First-principles data

[HSE] La3Cu3Bi4 [I-43d]: calculated least direct gap = 0.59 eV
[HSE] RuSeSi [P2₁/c, no. 14]: calculated least direct gap = 1.54 eV
[HSE] CaGeO₃ perovskite [Pnma, no. 62]: calculated least direct gap = 3.98 eV, calculated band gap with spin-orbit coupling = 3.91 eV, density = 5.17 g/cm³, energy above competing phases = 95 meV/atom [experiment: density 5.17 g/cm³ (perovskite)]
[HSE] Al2GeS [I-42d]: calculated least direct gap = 2.13 eV, calculated band gap with spin-orbit coupling = 1.76 eV, density = 3.00 g/cm³, energy above competing phases = 47 meV/atom
[HSE] double perovskite Ca₂NbO₆Sc: calculated least direct gap = 4.91 eV, calculated band gap with spin-orbit coupling = 4.89 eV
[r2SCANh] Bi₅La₃O₄₀Tc₈ [P1, no. 1]: calculated least direct gap = 2.90 eV, calculated band gap with spin-orbit coupling = 2.89 eV, density = 5.36 g/cm³, energy above competing phases = 21 meV/atom
[HSE] Ga₂O₉Tb₄ [P2₁/c, no. 14] (remark: 4f levels left out): calculated least direct gap = 5.22 eV
[HSE] LaOPZn [P4/nmm, no. 129]: calculated least direct gap = 1.48 eV, density = 5.74 g/cm³, energy above competing phases = -102 meV/atom [experiment: band gap 1.5 eV (approximate)]